Calculated properties

Task: estimate the optB88-vdW result for an ultrathin sheet of TiHfTaSe6 [Cm] (1-layer-thick film).
Answer: work function 5.2 eV

Q: What does r2SCAN give for a neutral B-on-Ni antisite in NiB [C2/c] (supercell size: 32 atoms)?
A: The mean outward shift of the defect site's first shell of neighbours is -0.059 Å and the largest shift of a host atom is 0.183 Å.

Q: What does r2SCAN give for a (010)-oriented surface of Ca2Ir2InSn3 [Cm] (d_slab = 10.8 Å)?
A: The work function is 4.1 eV.

Task: estimate the LDA result for a (110)-oriented surface of HgZnSe2 [I-42d] (d_slab = 4.2 Å).
Answer: electron affinity 4.3 eV

Q: What does PBEsol give for a Pt-for-Cu substitution in AgCu2PS4 [Pmn2_1] (1 out of 8)?
A: The calculated widest gap near the Fermi level is 0.770 eV and the calculated gap between filled and empty levels is 0.000 eV.

Q: What does r2SCAN give for a (11-20)-oriented surface of TlPtAsO6 [P312] (d_slab = 7.6 Å)?
A: The calculated band gap is 0.4 eV.

Q: What does LDA give for a (100)-oriented surface of Sc2Ti2Ge2N [I4/mmm] (d_slab = 4.0 Å) (remark: doubtful: it includes the strain energy of another functional's geometry)?
A: The surface energy is 1.9 J/m².

Task: estimate the r2SCAN-L result for AgMnTiS4 [Imma].
Answer: density of states within about 0.4 eV of the Fermi level 0.407 states/eV per atom and largest spin moment on one atom 3.310 μB

Q: What does r2SCAN give for a Cu-for-Sn substitution in SnSe [I4/m] (1 out of 12)?
A: The substitution energy is 1.2 eV.

Q: What does r2SCAN give for a neutral Ti-on-Mo antisite (next to 8 Mo) in TiTa2Mo5 [I4/mmm] (supercell size: 32 atoms)?
A: The density of states within about 0.4 eV of the Fermi level is 0.886 states/eV per atom.

Task: estimate the LDA result for N substituting for Se (site 2 of 2) in W3Se2Te4 [P3m1] (1 in 8) (remark: doubtful: it includes the strain energy of another functional's geometry).
Answer: substitution energy 0.6 eV

Task: estimate the MS-PBEl result for a (11-20)-oriented surface of KPtO6I [P312] (d_slab = 5.2 Å).
Answer: electron affinity 4.5 eV